Relaxed structures from a DFT study of SiMe3(NHSiMe3) adsorbed on fluorinated anatase TiO2(101), with 5.2 terminal F and 5.2 bridging F per nm²

They can include metastable forms and reference structures, such as a clean host or a free molecule. Learned potentials proposed many of the starting structures, and made any amorphous part.

A slab (C6F24H19NO84Si2Ti48), relaxed in r2SCAN+rVV10 with the first 42 atoms held:
184
Lattice="11.3252 0 0 0 10.2475 0 0 0 39" pbc="T T F"
F 3.767 3.546 5.002
F 7.538 3.544 5.002
F 11.314 3.545 5
F 1.879 8.669 5.002
F 5.65 8.667 5.001
F 9.429 8.669 5.001
F 3.764 1.224 6.089
F 7.542 1.224 6.09
F 11.317 1.224 6.089
F 1.877 6.347 6.089
F 5.652 6.347 6.089
F 9.429 6.348 6.089
Ti 3.766 3.128 6.697
Ti 7.542 3.128 6.697
Ti 11.317 3.127 6.695
Ti 1.878 8.25 6.697
Ti 5.652 8.25 6.696
Ti 9.428 8.251 6.696
O 1.878 3.411 6.979
O 5.653 3.412 6.982
O 9.428 3.411 6.98
O 3.765 8.535 6.982
O 7.541 8.535 6.98
O 11.316 8.536 6.98
O 3.765 4.921 7.495
O 7.541 4.921 7.494
O 11.316 4.92 7.494
O 1.878 10.044 7.495
O 5.653 10.044 7.493
O 9.428 10.045 7.494
Ti 3.766 0.142 7.724
Ti 7.541 0.141 7.724
Ti 11.317 0.142 7.724
Ti 1.879 5.265 7.725
Ti 5.654 5.265 7.725
Ti 9.43 5.266 7.725
O 3.767 1.957 8.402
O 7.542 1.957 8.403
O 11.316 1.958 8.403
O 1.879 7.081 8.402
O 5.655 7.081 8.403
O 9.43 7.081 8.403
O 1.877 4.924 9.569
O 5.653 4.924 9.569
O 9.429 4.924 9.569
O 3.766 10.049 9.569
O 7.541 10.048 9.569
O 11.316 10.049 9.569
Ti 3.766 1.677 10.265
Ti 7.541 1.676 10.265
Ti 11.316 1.676 10.265
Ti 1.878 6.801 10.265
Ti 5.654 6.801 10.265
Ti 9.429 6.8 10.266
O 1.878 2.021 10.466
O 5.654 2.021 10.466
O 9.429 2.021 10.467
O 3.766 7.145 10.466
O 7.542 7.145 10.467
O 11.317 7.145 10.467
O 3.766 3.508 11.03
O 7.541 3.508 11.03
O 11.316 3.508 11.031
O 1.879 8.632 11.03
O 5.654 8.632 11.031
O 9.429 8.632 11.03
Ti 1.878 3.856 11.218
Ti 5.654 3.856 11.218
Ti 9.429 3.856 11.22
Ti 3.767 8.98 11.218
Ti 7.542 8.98 11.22
Ti 11.316 8.98 11.22
O 3.765 0.59 11.908
O 7.541 0.59 11.909
O 11.316 0.589 11.909
O 1.88 5.713 11.909
O 5.654 5.713 11.908
O 9.43 5.713 11.908
O 1.878 3.555 13.099
O 5.653 3.555 13.098
O 9.428 3.556 13.1
O 3.766 8.68 13.098
O 7.543 8.68 13.099
O 11.317 8.679 13.099
Ti 3.765 0.288 13.773
Ti 7.541 0.286 13.775
Ti 11.315 0.286 13.775
Ti 1.879 5.412 13.775
Ti 5.656 5.412 13.773
Ti 9.43 5.411 13.775
O 1.878 0.638 13.976
O 5.653 0.638 13.974
O 9.428 0.637 13.977
O 3.767 5.761 13.976
O 7.542 5.761 13.975
O 11.317 5.761 13.976
O 3.765 2.122 14.545
O 7.541 2.121 14.546
O 11.316 2.121 14.546
O 1.879 7.245 14.547
O 5.655 7.245 14.544
O 9.43 7.245 14.546
Ti 1.877 2.463 14.739
Ti 5.654 2.462 14.74
Ti 9.428 2.463 14.746
Ti 3.768 7.584 14.742
Ti 7.543 7.585 14.747
Ti 11.317 7.585 14.747
O 1.878 4.348 15.434
O 5.658 4.349 15.43
O 9.432 4.35 15.435
O 3.766 9.474 15.432
O 7.539 9.471 15.434
O 11.314 9.471 15.434
O 1.877 2.192 16.617
O 5.651 2.193 16.613
O 9.428 2.195 16.616
O 3.77 7.316 16.613
O 7.545 7.314 16.616
O 11.316 7.314 16.618
Ti 1.878 4.039 17.263
Ti 5.659 4.038 17.258
Ti 9.43 4.034 17.263
Ti 3.764 9.155 17.256
Ti 7.543 9.152 17.262
Ti 11.312 9.153 17.261
O 3.769 4.37 17.509
O 7.545 4.372 17.513
O 11.317 4.37 17.518
O 1.876 9.496 17.509
O 5.651 9.486 17.52
O 9.428 9.486 17.518
O 3.764 0.755 18.038
O 7.542 0.755 18.025
O 11.312 0.757 18.03
O 1.881 5.879 18.039
O 5.657 5.884 18.031
O 9.431 5.881 18.048
Ti 1.875 1.045 18.295
Ti 5.655 1.039 18.303
Ti 9.427 1.039 18.321
Ti 3.769 6.157 18.319
Ti 7.543 6.162 18.331
Ti 11.316 6.162 18.333
F 1.885 2.945 18.912
F 5.664 2.947 18.907
F 9.428 2.94 18.915
F 0 8.065 18.919
F 3.743 8.063 18.91
F 7.543 8.063 18.918
F 1.856 0.632 20.015
F 5.664 0.638 20.013
F 9.42 0.619 20.021
F 0.002 5.739 20.031
F 3.787 5.723 20.017
F 7.53 5.733 20.028
H 5.361 8.308 20.746
H 2.144 8.11 20.941
H 4.455 2.835 21.063
H 2.945 0.333 21.732
C 5.385 8.05 21.805
H 2.928 3.089 21.916
H 5.489 6.965 21.892
H 2.38 6.731 22.012
C 2.306 7.82 21.982
C 4.006 2.958 22.05
H 6.274 8.514 22.238
H 6.676 1.028 22.346
N 3.618 0.105 22.456
H 4.397 3.887 22.472
H 1.419 8.116 22.547
Si 3.833 8.64 22.675
Si 4.379 1.504 23.157
C 6.218 1.211 23.319
H 6.7 2.085 23.765
H 6.436 0.355 23.962
C 4.016 8.279 24.502
H 4.162 7.208 24.662
H 2.601 1.997 24.82
C 3.678 1.824 24.866
H 4.879 8.793 24.932
H 3.128 8.586 25.057
H 4.146 2.705 25.311
H 3.854 0.976 25.532

A slab (C6F24H19NO84Si2Ti48), relaxed in r2SCAN+rVV10 with the first 42 atoms held:
184
Lattice="11.3252 0 0 0 10.2475 0 0 0 39" pbc="T T F"
F 3.767 3.546 5.002
F 7.538 3.544 5.002
F 11.314 3.545 5
F 1.879 8.669 5.002
F 5.65 8.667 5.001
F 9.429 8.669 5.001
F 3.764 1.224 6.089
F 7.542 1.224 6.09
F 11.317 1.224 6.089
F 1.877 6.347 6.089
F 5.652 6.347 6.089
F 9.429 6.348 6.089
Ti 3.766 3.128 6.697
Ti 7.542 3.128 6.697
Ti 11.317 3.127 6.695
Ti 1.878 8.25 6.697
Ti 5.652 8.25 6.696
Ti 9.428 8.251 6.696
O 1.878 3.411 6.979
O 5.653 3.412 6.982
O 9.428 3.411 6.98
O 3.765 8.535 6.982
O 7.541 8.535 6.98
O 11.316 8.536 6.98
O 3.765 4.921 7.495
O 7.541 4.921 7.494
O 11.316 4.92 7.494
O 1.878 10.044 7.495
O 5.653 10.044 7.493
O 9.428 10.045 7.494
Ti 3.766 0.142 7.724
Ti 7.541 0.141 7.724
Ti 11.317 0.142 7.724
Ti 1.879 5.265 7.725
Ti 5.654 5.265 7.725
Ti 9.43 5.266 7.725
O 3.767 1.957 8.402
O 7.542 1.957 8.403
O 11.316 1.958 8.403
O 1.879 7.081 8.402
O 5.655 7.081 8.403
O 9.43 7.081 8.403
O 1.878 4.925 9.569
O 5.654 4.924 9.57
O 9.429 4.924 9.569
O 3.767 10.049 9.569
O 7.54 10.048 9.569
O 11.316 10.049 9.569
Ti 3.767 1.677 10.265
Ti 7.541 1.677 10.265
Ti 11.316 1.677 10.265
Ti 1.879 6.801 10.265
Ti 5.654 6.8 10.265
Ti 9.429 6.8 10.266
O 1.879 2.021 10.466
O 5.654 2.021 10.467
O 9.429 2.021 10.467
O 3.767 7.145 10.466
O 7.541 7.144 10.467
O 11.317 7.145 10.466
O 3.767 3.508 11.03
O 7.541 3.508 11.031
O 11.316 3.508 11.03
O 1.879 8.632 11.03
O 5.654 8.631 11.03
O 9.429 8.632 11.03
Ti 1.879 3.855 11.218
Ti 5.654 3.856 11.22
Ti 9.429 3.856 11.22
Ti 3.767 8.98 11.219
Ti 7.541 8.98 11.219
Ti 11.316 8.98 11.219
O 3.767 0.589 11.908
O 7.541 0.589 11.908
O 11.317 0.59 11.908
O 1.88 5.713 11.907
O 5.654 5.713 11.91
O 9.429 5.714 11.908
O 1.88 3.555 13.097
O 5.653 3.555 13.102
O 9.429 3.556 13.099
O 3.767 8.679 13.099
O 7.541 8.678 13.099
O 11.316 8.679 13.098
Ti 3.767 0.287 13.775
Ti 7.542 0.287 13.774
Ti 11.316 0.287 13.774
Ti 1.879 5.412 13.773
Ti 5.655 5.411 13.776
Ti 9.429 5.411 13.774
O 1.88 0.638 13.974
O 5.654 0.638 13.977
O 9.429 0.637 13.976
O 3.768 5.761 13.977
O 7.541 5.762 13.975
O 11.316 5.761 13.975
O 3.768 2.122 14.547
O 7.54 2.121 14.544
O 11.316 2.122 14.546
O 1.88 7.245 14.544
O 5.654 7.245 14.548
O 9.429 7.246 14.546
Ti 1.879 2.462 14.741
Ti 5.655 2.463 14.744
Ti 9.428 2.461 14.744
Ti 3.767 7.586 14.743
Ti 7.542 7.587 14.744
Ti 11.316 7.585 14.743
O 1.88 4.35 15.43
O 5.659 4.348 15.438
O 9.424 4.35 15.434
O 3.766 9.472 15.434
O 7.541 9.473 15.432
O 11.319 9.471 15.431
O 1.882 2.194 16.611
O 5.657 2.191 16.621
O 9.423 2.192 16.612
O 3.766 7.317 16.617
O 7.542 7.317 16.617
O 11.317 7.315 16.614
Ti 1.878 4.038 17.257
Ti 5.655 4.036 17.266
Ti 9.431 4.032 17.261
Ti 3.766 9.155 17.261
Ti 7.545 9.16 17.261
Ti 11.317 9.153 17.258
O 3.766 4.37 17.514
O 7.543 4.362 17.535
O 11.317 4.374 17.505
O 1.88 9.49 17.513
O 5.654 9.498 17.509
O 9.43 9.492 17.507
O 3.766 0.757 18.039
O 7.544 0.758 18.042
O 11.317 0.756 18.023
O 1.879 5.882 18.037
O 5.655 5.88 18.036
O 9.428 5.88 18.037
Ti 1.876 1.04 18.309
Ti 5.653 1.041 18.307
Ti 9.434 1.037 18.32
Ti 3.766 6.163 18.32
Ti 7.544 6.168 18.318
Ti 11.316 6.161 18.325
F 1.868 2.945 18.904
F 5.637 2.942 18.921
F 9.468 2.934 18.909
F 3.772 8.067 18.916
F 7.54 8.076 18.911
F 11.316 8.063 18.914
F 1.87 0.634 20.015
F 5.657 0.62 20.023
F 9.445 0.593 20.015
F 3.766 5.743 20.023
F 11.314 5.732 20.023
F 7.538 5.782 20.028
H 7.539 3.186 20.698
H 2.767 3.001 21.154
C 7.966 3.126 21.701
H 8.419 2.139 21.817
H 8.763 3.87 21.761
H 5.453 5.276 21.852
H 5.672 1.529 21.998
H 3.426 10.22 21.981
C 2.664 3.212 22.219
H 2.922 4.261 22.376
H 1.613 3.072 22.489
N 5.415 2.217 22.697
C 5.902 5.125 22.835
C 3.257 0.302 23.009
Si 6.645 3.416 22.981
H 6.676 5.884 22.973
H 2.195 0.161 23.223
Si 3.764 2.083 23.23
H 5.13 5.297 23.59
H 3.826 9.895 23.672
C 7.362 3.221 24.701
H 7.8 2.23 24.831
H 8.146 3.965 24.868
C 3.664 2.598 25.025
H 3.987 3.631 25.171
H 2.632 2.528 25.378
H 6.6 3.358 25.471
H 4.281 1.958 25.658

A slab (C6F24H19NO84Si2Ti48), relaxed in r2SCAN+rVV10 with the first 42 atoms held:
184
Lattice="11.3252 0 0 0 10.2475 0 0 0 39" pbc="T T F"
F 3.767 3.546 5.002
F 7.538 3.544 5.002
F 11.314 3.545 5
F 1.879 8.669 5.002
F 5.65 8.667 5.001
F 9.429 8.669 5.001
F 3.764 1.224 6.089
F 7.542 1.224 6.09
F 11.317 1.224 6.089
F 1.877 6.347 6.089
F 5.652 6.347 6.089
F 9.429 6.348 6.089
Ti 3.766 3.128 6.697
Ti 7.542 3.128 6.697
Ti 11.317 3.127 6.695
Ti 1.878 8.25 6.697
Ti 5.652 8.25 6.696
Ti 9.428 8.251 6.696
O 1.878 3.411 6.979
O 5.653 3.412 6.982
O 9.428 3.411 6.98
O 3.765 8.535 6.982
O 7.541 8.535 6.98
O 11.316 8.536 6.98
O 3.765 4.921 7.495
O 7.541 4.921 7.494
O 11.316 4.92 7.494
O 1.878 10.044 7.495
O 5.653 10.044 7.493
O 9.428 10.045 7.494
Ti 3.766 0.142 7.724
Ti 7.541 0.141 7.724
Ti 11.317 0.142 7.724
Ti 1.879 5.265 7.725
Ti 5.654 5.265 7.725
Ti 9.43 5.266 7.725
O 3.767 1.957 8.402
O 7.542 1.957 8.403
O 11.316 1.958 8.403
O 1.879 7.081 8.402
O 5.655 7.081 8.403
O 9.43 7.081 8.403
O 1.878 4.924 9.569
O 5.654 4.925 9.569
O 9.429 4.924 9.569
O 3.767 10.048 9.569
O 7.541 10.048 9.569
O 11.316 10.048 9.569
Ti 3.767 1.677 10.265
Ti 7.542 1.677 10.265
Ti 11.317 1.677 10.265
Ti 1.879 6.8 10.265
Ti 5.654 6.801 10.265
Ti 9.43 6.8 10.266
O 1.879 2.021 10.466
O 5.654 2.021 10.466
O 9.43 2.021 10.467
O 3.767 7.145 10.466
O 7.542 7.145 10.467
O 11.317 7.145 10.466
O 3.767 3.508 11.03
O 7.542 3.508 11.029
O 11.317 3.508 11.031
O 1.879 8.632 11.03
O 5.654 8.632 11.031
O 9.43 8.632 11.031
Ti 1.879 3.856 11.22
Ti 5.655 3.855 11.218
Ti 9.43 3.856 11.219
Ti 3.767 8.981 11.217
Ti 7.542 8.98 11.218
Ti 11.317 8.98 11.22
O 3.767 0.59 11.907
O 7.544 0.589 11.909
O 11.317 0.589 11.909
O 1.879 5.713 11.908
O 5.655 5.713 11.907
O 9.43 5.713 11.908
O 1.88 3.556 13.099
O 5.656 3.555 13.097
O 9.429 3.555 13.099
O 3.766 8.68 13.098
O 7.543 8.679 13.099
O 11.317 8.679 13.1
Ti 3.767 0.289 13.774
Ti 7.544 0.288 13.775
Ti 11.318 0.286 13.775
Ti 1.879 5.411 13.774
Ti 5.655 5.412 13.773
Ti 9.431 5.411 13.775
O 1.88 0.637 13.976
O 5.656 0.638 13.973
O 9.431 0.637 13.977
O 3.767 5.763 13.974
O 7.543 5.761 13.975
O 11.318 5.762 13.976
O 3.767 2.122 14.543
O 7.543 2.121 14.547
O 11.318 2.122 14.545
O 1.879 7.246 14.546
O 5.655 7.245 14.545
O 9.43 7.245 14.545
Ti 1.88 2.461 14.746
Ti 5.655 2.461 14.741
Ti 9.432 2.462 14.745
Ti 3.767 7.589 14.739
Ti 7.543 7.586 14.741
Ti 11.318 7.586 14.747
O 1.879 4.348 15.434
O 5.653 4.347 15.428
O 9.434 4.349 15.434
O 3.77 9.476 15.432
O 7.543 9.471 15.434
O 11.318 9.472 15.435
O 1.88 2.191 16.617
O 5.652 2.192 16.613
O 9.436 2.193 16.616
O 3.765 7.32 16.611
O 7.546 7.314 16.615
O 11.314 7.316 16.618
Ti 1.878 4.031 17.261
Ti 5.654 4.034 17.255
Ti 9.434 4.03 17.261
Ti 3.768 9.164 17.261
Ti 7.546 9.159 17.262
Ti 11.319 9.157 17.263
O 3.767 4.363 17.515
O 7.545 4.372 17.5
O 11.317 4.368 17.517
O 1.881 9.498 17.512
O 5.657 9.49 17.519
O 9.433 9.49 17.517
O 3.771 0.759 18.042
O 7.546 0.758 18.023
O 11.318 0.757 18.044
O 1.88 5.879 18.031
O 5.654 5.884 18.011
O 9.43 5.877 18.052
Ti 1.88 1.038 18.329
Ti 5.659 1.04 18.316
Ti 9.432 1.037 18.325
Ti 3.769 6.168 18.296
Ti 7.543 6.161 18.3
Ti 11.321 6.163 18.326
F 1.876 2.942 18.918
F 5.679 2.948 18.911
F 9.422 2.941 18.916
F -0.001 8.065 18.917
F 3.754 8.07 18.905
F 7.549 8.059 18.915
F 1.883 0.615 20.028
F 5.685 0.625 20.018
F 9.416 0.618 20.025
F 0.009 5.744 20.027
F 7.485 5.721 20.009
F 3.787 5.758 20.004
H 3.839 3.282 20.831
H 5.731 8.017 20.892
H 4.953 2.334 21.823
C 4.029 2.917 21.842
H 6.009 4.964 21.798
H 4.239 8.13 21.83
C 5.328 8.181 21.894
H 2.331 5.694 22.015
H 3.216 2.235 22.103
H 8.28 6.768 22.105
H 5.609 9.192 22.2
N 5.5 5.314 22.603
C 2.544 5.326 23.019
Si 4.13 4.331 23.051
Si 6.003 6.908 23.091
C 7.868 6.995 23.09
H 1.71 4.69 23.329
H 8.2 7.999 23.365
H 2.573 6.181 23.697
H 8.296 6.289 23.805
C 4.372 3.667 24.787
C 5.362 7.25 24.811
H 5.299 3.094 24.86
H 4.275 7.18 24.885
H 3.542 3.009 25.055
H 5.642 8.264 25.107
H 4.412 4.471 25.523
H 5.795 6.562 25.539

A slab (C6F24H19NO84Si2Ti48), relaxed in r2SCAN+rVV10 with the first 42 atoms held:
184
Lattice="11.3252 0 0 0 10.2475 0 0 0 39" pbc="T T F"
F 3.767 3.546 5.002
F 7.538 3.544 5.002
F 11.314 3.545 5
F 1.879 8.669 5.002
F 5.65 8.667 5.001
F 9.429 8.669 5.001
F 3.764 1.224 6.089
F 7.542 1.224 6.09
F 11.317 1.224 6.089
F 1.877 6.347 6.089
F 5.652 6.347 6.089
F 9.429 6.348 6.089
Ti 3.766 3.128 6.697
Ti 7.542 3.128 6.697
Ti 11.317 3.127 6.695
Ti 1.878 8.25 6.697
Ti 5.652 8.25 6.696
Ti 9.428 8.251 6.696
O 1.878 3.411 6.979
O 5.653 3.412 6.982
O 9.428 3.411 6.98
O 3.765 8.535 6.982
O 7.541 8.535 6.98
O 11.316 8.536 6.98
O 3.765 4.921 7.495
O 7.541 4.921 7.494
O 11.316 4.92 7.494
O 1.878 10.044 7.495
O 5.653 10.044 7.493
O 9.428 10.045 7.494
Ti 3.766 0.142 7.724
Ti 7.541 0.141 7.724
Ti 11.317 0.142 7.724
Ti 1.879 5.265 7.725
Ti 5.654 5.265 7.725
Ti 9.43 5.266 7.725
O 3.767 1.957 8.402
O 7.542 1.957 8.403
O 11.316 1.958 8.403
O 1.879 7.081 8.402
O 5.655 7.081 8.403
O 9.43 7.081 8.403
O 1.878 4.924 9.57
O 5.654 4.924 9.569
O 9.429 4.924 9.57
O 3.767 10.048 9.569
O 7.541 10.048 9.569
O 11.317 10.049 9.569
Ti 3.767 1.677 10.265
Ti 7.542 1.677 10.265
Ti 11.316 1.677 10.265
Ti 1.879 6.801 10.265
Ti 5.655 6.801 10.265
Ti 9.43 6.8 10.266
O 1.879 2.022 10.465
O 5.654 2.022 10.466
O 9.43 2.022 10.466
O 3.767 7.146 10.466
O 7.543 7.145 10.466
O 11.317 7.145 10.466
O 3.767 3.508 11.031
O 7.542 3.508 11.032
O 11.317 3.507 11.033
O 1.88 8.632 11.031
O 5.655 8.631 11.032
O 9.43 8.631 11.032
Ti 1.879 3.857 11.217
Ti 5.655 3.856 11.217
Ti 9.429 3.856 11.219
Ti 3.767 8.98 11.217
Ti 7.543 8.98 11.219
Ti 11.317 8.98 11.219
O 3.767 0.59 11.908
O 7.543 0.59 11.909
O 11.317 0.59 11.909
O 1.881 5.713 11.909
O 5.656 5.713 11.908
O 9.431 5.713 11.908
O 1.88 3.555 13.1
O 5.654 3.555 13.098
O 9.43 3.556 13.101
O 3.768 8.68 13.099
O 7.544 8.68 13.1
O 11.319 8.679 13.1
Ti 3.767 0.289 13.772
Ti 7.543 0.287 13.774
Ti 11.317 0.287 13.774
Ti 1.88 5.413 13.775
Ti 5.657 5.413 13.773
Ti 9.431 5.411 13.775
O 1.879 0.639 13.975
O 5.655 0.639 13.973
O 9.43 0.639 13.976
O 3.769 5.762 13.975
O 7.544 5.762 13.974
O 11.319 5.762 13.975
O 3.767 2.122 14.547
O 7.543 2.122 14.548
O 11.318 2.121 14.548
O 1.881 7.245 14.549
O 5.657 7.245 14.546
O 9.431 7.245 14.547
Ti 1.879 2.465 14.737
Ti 5.655 2.463 14.738
Ti 9.43 2.464 14.745
Ti 3.769 7.585 14.74
Ti 7.545 7.586 14.745
Ti 11.318 7.586 14.745
O 1.88 4.348 15.434
O 5.66 4.35 15.43
O 9.434 4.351 15.435
O 3.769 9.475 15.432
O 7.541 9.473 15.435
O 11.316 9.472 15.434
O 1.878 2.192 16.618
O 5.654 2.194 16.614
O 9.431 2.196 16.618
O 3.772 7.318 16.614
O 7.548 7.316 16.617
O 11.317 7.316 16.619
Ti 1.881 4.04 17.263
Ti 5.662 4.04 17.257
Ti 9.433 4.034 17.262
Ti 3.767 9.158 17.255
Ti 7.546 9.153 17.261
Ti 11.314 9.153 17.26
O 3.771 4.371 17.509
O 7.547 4.373 17.513
O 11.32 4.372 17.518
O 1.878 9.499 17.507
O 5.654 9.488 17.519
O 9.431 9.489 17.518
O 3.766 0.757 18.036
O 7.544 0.756 18.027
O 11.315 0.758 18.034
O 1.883 5.881 18.038
O 5.659 5.885 18.03
O 9.433 5.882 18.05
Ti 1.877 1.047 18.29
Ti 5.658 1.042 18.298
Ti 9.429 1.041 18.321
Ti 3.772 6.159 18.313
Ti 7.546 6.164 18.329
Ti 11.319 6.164 18.33
F 1.888 2.947 18.913
F 5.666 2.949 18.908
F 9.431 2.942 18.917
F 0.004 8.067 18.92
F 3.745 8.067 18.911
F 7.545 8.065 18.919
F 1.869 0.634 20.014
F 5.66 0.644 20.012
F 9.42 0.622 20.023
F 0.008 5.744 20.031
F 3.79 5.732 20.015
F 7.529 5.736 20.028
H 5.369 8.31 20.738
H 2.148 8.094 20.939
H 4.45 2.845 21.047
H 2.975 0.323 21.68
C 5.393 8.052 21.797
H 2.914 3.083 21.886
H 5.496 6.967 21.883
C 3.991 2.962 22.03
H 2.384 6.724 22.018
C 2.31 7.812 21.982
H 6.28 8.518 22.231
H 6.672 1.048 22.336
N 3.624 0.102 22.429
H 4.371 3.893 22.457
H 1.424 8.112 22.546
Si 3.838 8.634 22.665
Si 4.371 1.511 23.136
C 6.21 1.228 23.308
H 6.683 2.106 23.755
H 6.43 0.374 23.953
C 4.024 8.295 24.495
H 4.17 7.226 24.663
C 3.65 1.812 24.841
H 2.571 1.971 24.787
H 4.887 8.812 24.92
H 3.136 8.606 25.05
H 4.103 2.7 25.288
H 3.834 0.967 25.506

A slab (C6F24H19NO84Si2Ti48), relaxed in r2SCAN+rVV10 with the first 42 atoms held:
184
Lattice="11.3252 0 0 0 10.2475 0 0 0 39" pbc="T T F"
F 3.767 3.546 5.002
F 7.538 3.544 5.002
F 11.314 3.545 5
F 1.879 8.669 5.002
F 5.65 8.667 5.001
F 9.429 8.669 5.001
F 3.764 1.224 6.089
F 7.542 1.224 6.09
F 11.317 1.224 6.089
F 1.877 6.347 6.089
F 5.652 6.347 6.089
F 9.429 6.348 6.089
Ti 3.766 3.128 6.697
Ti 7.542 3.128 6.697
Ti 11.317 3.127 6.695
Ti 1.878 8.25 6.697
Ti 5.652 8.25 6.696
Ti 9.428 8.251 6.696
O 1.878 3.411 6.979
O 5.653 3.412 6.982
O 9.428 3.411 6.98
O 3.765 8.535 6.982
O 7.541 8.535 6.98
O 11.316 8.536 6.98
O 3.765 4.921 7.495
O 7.541 4.921 7.494
O 11.316 4.92 7.494
O 1.878 10.044 7.495
O 5.653 10.044 7.493
O 9.428 10.045 7.494
Ti 3.766 0.142 7.724
Ti 7.541 0.141 7.724
Ti 11.317 0.142 7.724
Ti 1.879 5.265 7.725
Ti 5.654 5.265 7.725
Ti 9.43 5.266 7.725
O 3.767 1.957 8.402
O 7.542 1.957 8.403
O 11.316 1.958 8.403
O 1.879 7.081 8.402
O 5.655 7.081 8.403
O 9.43 7.081 8.403
O 1.878 4.924 9.569
O 5.653 4.924 9.57
O 9.428 4.924 9.569
O 3.766 10.049 9.569
O 7.54 10.048 9.569
O 11.316 10.049 9.569
Ti 3.766 1.677 10.265
Ti 7.541 1.677 10.265
Ti 11.316 1.677 10.265
Ti 1.879 6.801 10.265
Ti 5.654 6.801 10.265
Ti 9.429 6.801 10.265
O 1.879 2.022 10.466
O 5.654 2.022 10.466
O 9.428 2.022 10.466
O 3.766 7.145 10.466
O 7.541 7.145 10.466
O 11.317 7.145 10.466
O 3.767 3.508 11.032
O 7.541 3.508 11.032
O 11.316 3.508 11.031
O 1.879 8.632 11.031
O 5.653 8.631 11.031
O 9.429 8.632 11.031
Ti 1.879 3.856 11.218
Ti 5.654 3.857 11.219
Ti 9.429 3.856 11.218
Ti 3.766 8.98 11.218
Ti 7.541 8.98 11.217
Ti 11.316 8.98 11.218
O 3.767 0.589 11.908
O 7.54 0.589 11.908
O 11.317 0.59 11.908
O 1.879 5.714 11.908
O 5.653 5.713 11.91
O 9.429 5.714 11.908
O 1.879 3.556 13.099
O 5.654 3.556 13.102
O 9.428 3.556 13.098
O 3.767 8.679 13.1
O 7.54 8.679 13.099
O 11.316 8.68 13.099
Ti 3.766 0.287 13.774
Ti 7.541 0.288 13.773
Ti 11.316 0.288 13.774
Ti 1.879 5.412 13.774
Ti 5.653 5.412 13.776
Ti 9.428 5.412 13.773
O 1.879 0.639 13.974
O 5.654 0.639 13.976
O 9.428 0.639 13.973
O 3.767 5.763 13.976
O 7.54 5.763 13.974
O 11.316 5.762 13.975
O 3.768 2.122 14.546
O 7.54 2.122 14.547
O 11.317 2.122 14.547
O 1.879 7.246 14.547
O 5.653 7.246 14.55
O 9.429 7.246 14.546
Ti 1.879 2.462 14.742
Ti 5.653 2.464 14.742
Ti 9.428 2.463 14.741
Ti 3.766 7.588 14.744
Ti 7.541 7.587 14.741
Ti 11.316 7.586 14.742
O 5.654 4.349 15.438
O 1.882 4.35 15.433
O 9.424 4.351 15.432
O 3.765 9.474 15.435
O 7.542 9.473 15.431
O 11.316 9.472 15.432
O 1.885 2.193 16.614
O 5.651 2.193 16.621
O 9.426 2.195 16.612
O 3.764 7.319 16.62
O 7.542 7.318 16.616
O 11.317 7.316 16.615
Ti 1.877 4.036 17.259
Ti 5.653 4.039 17.266
Ti 9.43 4.037 17.257
Ti 3.764 9.157 17.262
Ti 7.544 9.161 17.259
Ti 11.316 9.152 17.258
O 3.764 4.366 17.525
O 7.542 4.366 17.526
O 11.316 4.379 17.502
O 1.878 9.494 17.511
O 5.653 9.5 17.507
O 9.43 9.491 17.51
O 7.544 0.762 18.026
O 11.315 0.756 18.029
O 1.88 5.881 18.044
O 5.653 5.882 18.03
O 9.428 5.883 18.037
O 3.766 0.758 18.05
Ti 1.873 1.039 18.314
Ti 5.654 1.043 18.299
Ti 9.432 1.04 18.312
Ti 3.764 6.166 18.32
Ti 7.542 6.17 18.313
Ti 11.316 6.163 18.324
F 1.844 2.942 18.907
F 5.655 2.945 18.923
F 9.46 2.941 18.906
F 3.77 8.072 18.918
F 7.536 8.076 18.912
F 11.318 8.064 18.916
F 1.864 0.618 20.018
F 5.683 0.624 20.018
F 9.418 0.617 20.015
F 11.308 5.734 20.023
F 3.783 5.758 20.027
F 7.532 5.774 20.023
H 3.451 2.865 20.841
H 7.917 3.294 20.861
H 3.905 10.046 21.733
H 2.034 2.756 21.891
C 3.099 3 21.865
C 8.288 3.265 21.887
H 5.58 5.153 21.853
H 8.829 2.325 22.022
H 9.002 4.084 21.995
H 6.146 1.428 22.067
H 3.22 4.055 22.117
C 3.651 0.108 22.748
N 5.774 2.108 22.721
C 5.976 5.05 22.864
H 2.582 10.181 22.883
Si 4.069 1.902 23.029
H 6.673 5.875 23.036
Si 6.868 3.422 23.078
H 4.191 9.71 23.445
H 5.148 5.164 23.567
C 3.715 2.408 24.794
C 7.465 3.284 24.848
H 2.647 2.314 25.003
H 7.988 2.341 25.013
H 3.995 3.446 24.985
H 8.154 4.101 25.078
H 4.254 1.776 25.503
H 6.633 3.337 25.553
